With r²SCAN, we obtain for tetragonal ScMgS2I (space group I-4m2, #119) ((001)-plane biaxial strain: +1.5%, cell clamped out of plane) a strain energy Es of 3.649 meV atom⁻¹ and an average in-plane stress (σxx + σyy)/2 (tensile > 0) of 1.487 GPa.

Calculations on tetragonal Ti2ScNaO6 (space group P4/mmm, #123) with GGA-PBEsol yield a mean atomic volume of 11.0 Å³ per atom.

Calculations on trigonal Ge2Ga2Se5 (space group P-3m1, #164) with LDA yield a formation energy from the elements of -0.36 eV per atom.

With r²SCAN, we obtain for monoclinic SnSi11 (space group Cm, #8) (remark: doubtful: it includes the strain energy of another functional's geometry) a formation energy from the elements of 0.05 eV per atom.